crystal	space group	functional	remark	total magnetic moment per atom [μ_B/atom]
Li<sub>4</sub>SnTe<sub>4</sub>	Pnma	HSEsol	-	0.0
RhSbS<sub>3</sub>	Pnma	vdW-DF3-opt2	-	0.0
BaY<sub>3</sub>Si<sub>2</sub>	P2<sub>1</sub>/m	DFT (r2SCAN)	-	0.5
TiSnSi	P-3m1	DFT (r2SCAN)	-	0.0
ZnHfMoO6	Pnc2	DFT (r2SCAN)	-	0.0
V3CrGa2N2	P3m1	DFT (r2SCAN)	-	0.0
LaAg<sub>3</sub>Sb<sub>2</sub>	P-6m2	r²SCAN+rVV10	-	0.0
AlC	C2/m	r²SCAN+rVV10	-	0.0
ScIrH3	Cmcm	DFT (r2SCAN)	-	0.0
titanite-type CaSi<sub>2</sub>O<sub>5</sub>	C2/c	DFT (r2SCAN)	-	0.0
Cu4O	Pma2	DFT (r2SCAN)	-	0.0
Co2FeRuS5	Cm	r²SCAN+rVV10	-	0.0
CoGa2VTe6	P3m1	r²SCAN+rVV10	the magnetic order is undecided	0.1
Pb<sub>2</sub>Au<sub>4</sub>O<sub>8</sub>(O<sub>2</sub>)	C2/m	r²SCAN+rVV10	-	0.0
Na<sub>4</sub>PbTi<sub>3</sub>(CN<sub>2</sub>)<sub>8</sub>	R-3m	DFT (r2SCAN)	the magnetic order is undecided	0.1
HgNi<sub>4</sub>O<sub>5</sub>	P6<sub>3</sub>/mmc	r²SCAN+U	-	0.0
TiSeF<sub>8</sub>	P-42<sub>1</sub>c	r²SCAN+rVV10	-	0.0
Ba<sub>2</sub>CePtO<sub>6</sub>	Fm-3m	hybrid DFT (HSE06)	-	0.0
Ba2YMoO6	Fm-3m	DFT (r2SCAN)	-	0.1
CrWF7	P42/mmc	r²SCAN+U+rVV10	-	0.0
Fe2O(AsO4)	C2/c	r²SCAN+U	-	0.0
corundum-type Ti2O3	R-3c	DFT (r2SCAN)	-	0.0
FeNi<sub>2</sub>Bi	I4/mmm	r²SCAN+rVV10	the magnetic order is undecided	1.0
Ru3P4	C2/m	r²SCAN+rVV10	-	0.0
RhVOF4	P-1	r²SCAN+U	the magnetic order is undecided	0.3
NiCrO<sub>3</sub>	P-1	r²SCAN+U	the magnetic order is undecided	0.0
PbTiSe<sub>3</sub>	Pnma	r²SCAN+rVV10	-	0.0
Ag2TiSnO6	Cmmm	r²SCAN+rVV10	-	0.0
IrMo<sub>3</sub>Te<sub>5</sub>	P1	r²SCAN+rVV10	-	0.0
Zr<sub>5</sub>CSb<sub>3</sub>	P6<sub>3</sub>/mcm	DFT (r2SCAN)	-	0.0
Ni<sub>2</sub>Al<sub>2</sub>O<sub>5</sub>	Pmma	r²SCAN+U	-	0.0
Fe<sub>3</sub>Ga<sub>2</sub>	I4/mmm	DFT (r2SCAN)	-	1.5